| compound | symmetry | theory | remark | excess enthalpy over a mechanical mixture of I4/mcm SrTiO3 and I4/mcm SrHfO3 [meV atom⁻¹] |
|---|---|---|---|---|
| tetragonal ordered SrHf0.5Ti0.5O3 | I4/m | PBEsol | doubtful: the cell and its end members may not have kept one structure | 8.778 |